Computed values

Q: What does PBEsol on HSE06 geometries give for a nitrogen–vacancy defect pair (N_O–V_Y) in cubic Y₂O₃ (space group Ia3̄, cubic) (charge -1, spin 1/2, on the Y site with 6 O at a mean 2.28 Å, about C1 symmetry, nucleus: Y with 5 O at 2.14 to 2.29 Å, 3.48 Å from the atom with the most spin) (remark: this charge is never the stable one)?
A: The net spin on the atom (in its Voronoi cell) is 0.007 electrons.

Q: What does DD-PBE0 on HSE06 geometries give for an aluminum–tungsten defect pair (Al_Hf–W_Hf) in monoclinic HfO₂ (charge -1, spin 1, about C1 symmetry, nucleus: W with 7 O at 2.04 to 2.20 Å, part of the defect and with the most spin)?
A: The net spin on the atom (in its Voronoi cell) is 1.507 electrons.

Q: What does PBEsol on HSE06 geometries give for interstitial F in InGaZnO4 (space group P2/m) (Ga and Zn ordered in rows, charge +2, spin 3/2, about Cs symmetry, nucleus: In with 6 O at 2.14 to 2.25 Å, 7.38 Å from the atom with the most spin, mean of 2 alike)?
A: The net spin on the atom (in its Voronoi cell) is 0.000 electrons.

Q: What does PBEsol on HSE06 geometries give for substitutional silver on the silicon site (Ag_Si) in β-Si₃N₄ (space group P6₃/m, hexagonal) (charge +1, spin 2, about Cs symmetry, nucleus: Si with 4 N at 1.71 to 1.74 Å, 4.14 Å from the atom with the most spin, mean of 2 alike) (remark: the ground state is unsure)?
A: The net spin on the atom (in its Voronoi cell) is 0.009 electrons.